Calculated properties

r²SCAN predicts that a neutral vacancy on the O sublattice (site 2 of 9) in rhombohedral Ca<sub>3</sub>SiO<sub>5</sub> (R3m, rhombohedral) (27-atom simulation cell, with respect to the elemental phases) has a formation energy of 6.2 eV. optB88-vdW predicts that neutral Pb on the Sn site in PbSnSSe (Pmm2, orthorhombic) (32-atom simulation cell, with respect to the elemental phases) (remark: doubtful: it includes the strain energy of another functional's geometry) has a formation energy of -0.2 eV. GGA-PBE gives neutral Te on the Se site (next to 1 Bi and 2 Sb) in a sheet of Bi<sub>2</sub>Sb<sub>2</sub>Se<sub>3</sub>Te<sub>3</sub> (20-atom simulation cell, with respect to the elemental phases) a formation energy of 0.1 eV. SevenNet-l3i5 (machine-learned potential) gives a neutral vacancy on the Ni sublattice in NiS (P-3m1, trigonal) (Ni-rich limit, 36-atom supercell) a formation energy of -0.1 eV.